{"compound": "CsAuC₂", "space_group": "P4/mmm, No. 123", "method": "r²SCAN+rVV10", "bulk modulus B_0 [GPa]": 35}
{"compound": "Li₂Ni₃CuGe₂", "space_group": "P4̄m2, No. 115", "method": "DFT (r2SCAN)", "heat of formation [eV atom⁻¹]": -0.3}
{"compound": "RbLuHfO₄", "space_group": "R3m, No. 160", "method": "HSEsol", "heat of formation [eV atom⁻¹]": -3.2}
{"compound": "MgInPTe", "space_group": "R3m, No. 160", "method": "HSEsol", "volume [Å³/atom]": 28}
{"compound": "Ba2CrF6", "space_group": "I4/mmm", "method": "r²SCAN+U", "remark": "the magnetic order is undecided", "net magnetic moment μ [μB/atom]": 0.4}
{"compound": "LiTlZn₂S₄", "space_group": "I4̄, No. 82", "method": "r²SCAN+rVV10", "net magnetic moment μ [μB/atom]": 0.0}
{"compound": "BaMg₂Sb₂", "space_group": "P3̄m1, No. 164", "method": "HSEsol", "net magnetic moment μ [μB/atom]": 0.0}
{"compound": "DyMg₇", "space_group": "Cmcm, No. 63", "method": "DFT (PBE)", "volume [Å³/atom]": 24}
{"compound": "Li₉Pd₂", "space_group": "C2/m, No. 12", "method": "the RPA on formation and cohesion (on PBEsol's orbitals)", "RPA formation energy [eV atom⁻¹]": -0.19, "cohesive energy E_coh from ACFDT-RPA [eV atom⁻¹]": 2.03}
{"compound": "thorium monosilicide (ThSi)", "space_group": "Cmcm, No. 63", "method": "DFT (r2SCAN)", "heat of formation [eV atom⁻¹]": -0.7, "observed": "ThSi (Pnma): formation enthalpy = -126 kJ/mol (298 K)"}
{"compound": "EuCuScTe₃", "space_group": "Cmcm, No. 63", "method": "r²SCAN+rVV10", "heat of formation [eV atom⁻¹]": -1.3}
{"compound": "ordered Ge₀.₅Si₁.₅MoN₄", "space_group": "P3m1, No. 156", "system": "start: r²SCAN", "method": "GW (G0W0@r²SCAN)", "calculated band gap E_g [eV]": 1.8}